Simulation summary

| formula | case | theory | remark | ionisation energy [eV] |
|---|---|---|---|---|
| InGaSe₂ | sheet, constrained to the InGaS₂ lattice | LAK | doubtful | 5.6 |